Simulation summary

Task: estimate the PET-OMat-S (machine-learned potential) result for TiNbSi (P4/nmm) (remark: doubtful: the cell is unstable against strain in DFT).
Answer: second-order elastic constant C44 58.45 GPa and Hill-averaged Poisson ratio 0.391